Simulation summary

## CdZnGeSe₄ (space group I-4, #82)
DFT (PBEsol) results
theoretical lowest direct bandgap: 0.809 eV

## Pb3HgS2Te2 (space group P3m1)
optB88-vdW results
remark: doubtful: the gap is so narrow that the bands may be crossed or inverted
theoretical lowest direct bandgap: 0.711 eV